{"formula": "clean c-TaN(100) with a distorted structure", "case": "surface Ta atom (bonded to 5 N, and to Cl of the adsorbate; 0.6 Å below the adsorbate-free surface's top heavy atom; one of 2 alike) beside intact adsorbed SiH2Cl2, at a coverage of 0.65/nm²", "xc": "r2SCAN ΔSCF on r2SCAN+rVV10 geometries", "remark": "its lab check passed, but had no case like this; the thin slab distorts; the surface is metastable, as it has a lower form; the slab is probably too thin, so it may be 0.4 eV off; at best metastable, as a reacted form is lower", "ΔEB(Ta 4f7/2) relative to the substrate line [eV]": -0.11, "initial-state term of ΔEB(Ta 4f7/2) relative to the substrate line [eV]": -0.21, "final-state (screening) contribution to the Ta 4f7/2 binding energy shift from the substrate line [eV]": 0.10}
{"formula": "bare Ge(100), with buckled dimers (p(2×2))", "case": "Ta atom (in C8H24N4Ta; bonded to 4 N, and to Ge of the surface) of the adsorbed product of the step Ta(NMe2)5 → Ta(NMe2)4* + NMe2*, coverage 0.78 per nm²", "xc": "HSE06 ΔSCF on r2SCAN+rVV10 geometries", "remark": "not checked against measurements; the product may have lower forms; less sure, as electrons probably drifted into a level that the hole pulls down; less sure for a transition metal in a compound", "Ta 4f7/2 core-level shift vs. Ta bonded to 5 N in gas-phase pentakis(dimethylamido)tantalum [eV]": 0.15}
{"formula": "hydroxyl-covered monoclinic HfO2(-111) with OH densities of 2.3 nm⁻² (terminal) and 2.3 nm⁻² (bridging)", "case": "Ta atom (bonded to 5 F, and to 2 O of the surface) of intact adsorbed TaF5, at a coverage of 0.76/nm²", "xc": "PBEsol ΔSCF on r2SCAN+rVV10 geometries", "remark": "not checked against measurements; partly dissociated, with a bond stretched by over 18%; a bond of the surface opens; less sure for a transition metal in a compound", "Ta 4f7/2 chemical shift referenced to the tantalum atom bonded to 5 F in the free TaF5 molecule [eV]": -3.18}